| Crystal | Case | Theory | Remark | Result |
|---|---|---|---|---|
| low-cristobalite SiO2(101) (single-silanol coverage: 4.9 nm⁻²) | band of the O-H stretch of OH bonded to Si (the lower in wavenumber of 2 such; one mode per cell) at the reacting site before the step O-SiH2I* + H2O → O-SiH2(OH)* + HI (earlier: SiH2I2 binds at O-H and loses I as HI), in-plane cell area of 1.6 nm² | PBEsol | such values missed their lab check in r2SCAN+rVV10 | harmonic frequency 3508 cm^-1 |
| Si(100)-(2×1), with one OH and one H on each dimer, and every OH on the same side of the row | band of the rock of CH3 bonded to Si (the highest in wavenumber of 3 such; 3 modes per cell) at the reacting site after the step O-H* + SiMe3(NMe2) → O-SiMe3* + HNMe2, 1.2 nm² cell | rev-vdW-DF2 | the product may have lower forms | intensity-weighted centroid of the harmonic frequencies 842 cm^-1 |